Computed values

DFT (LDA) gives a CoMoSi(110) slab (F-43m, No. 216) (d_slab = 9.7 Å) a DOS within ~0.2 eV of E_F of 0.738 states/eV per atom and a largest on-site spin moment of 0.003 μ_B. SOGGA gives an AlMo(100) slab (P4/nmm, No. 129) (d_slab = 6.4 Å) a DOS within ~0.2 eV of E_F of 0.900 states/eV per atom. DFT (r2SCAN) gives the (11-20) surface of MgYNi2Si2 (P-3m1) (6.0 Å film) a DOS within ~0.2 eV of E_F of 0.598 states/eV per atom. r²SCAN+rVV10+SOC gives AlPt5 (P4/mmm, No. 123) a DOS within ~0.2 eV of E_F of 0.956 states/eV per atom. hybrid DFT (HSE06) gives a thin (100)-oriented layer of BW (approximately 10 Å thick) a DOS within ~0.2 eV of E_F of 0.317 states/eV per atom. hybrid DFT (HSE06) predicts that a GeNi3Se4(100) slab (I-42m, No. 121) (d_slab = 13.4 Å) has a DOS within ~0.2 eV of E_F of 0.458 states/eV per atom. DFT-PBEsol predicts that a thin (100)-oriented layer of Al6Co2Ni3Pt (t_film ≈ 12 Å, surface ∥ parent {102}_tet, Ru replacing the outermost Co) has a DOS within ~0.2 eV of E_F of 0.547 states/eV per atom, a spin polarization near E_F of 2.42 % and a largest on-site spin moment of 0.487 μ_B. DFT (LDA) predicts that a freestanding sheet of S3Sn2Te (Pmc2_1, No. 26) (2 monolayers) has a DOS within ~0.2 eV of E_F of 0.147 states/eV per atom. hybrid DFT (HSE06) gives the (11-20) surface of Co2PtNiCu4 (P3m1) (6.4 Å film) a DOS within ~0.2 eV of E_F of 0.296 states/eV per atom, a spin polarization near E_F of -15.02 % and a largest on-site spin moment of 2.211 μ_B. hybrid DFT (HSE06) predicts that an Al3Pt4Zn(100) slab (I4/mmm, No. 139) (d_slab = 4.0 Å) (remark: doubtful) has a DOS within ~0.2 eV of E_F of 0.313 states/eV per atom. WC predicts that Al2Ge2Yb (P-3m1, No. 164) has a DOS within ~0.2 eV of E_F of 1.167 states/eV per atom. DFT-PBEsol gives the (10-10) surface of Sc6IrAs2 (P-62m) (19.0 Å film) a DOS within ~0.2 eV of E_F of 1.187 states/eV per atom.